First-principles data

Sr2NiCoO6 [I4/mmm] / r2SCAN+U / formation energy -1.8 eV atom⁻¹
RhMg2B2 [Immm] / r2SCAN / formation energy -0.2 eV atom⁻¹